Calculated properties

Cu3In in No. 221 by PET-OMAD-S (machine-learned potential) → longitudinal speed of sound in a polycrystal 4.258 km/s, transverse speed of sound in a polycrystal 2.054 km/s, elastic Debye temperature 287.8 K
CdPSe3 in R-3 by MACE-MPA-0+D3(BJ) (machine-learned potential) → energy of formation -0.33 eV per atom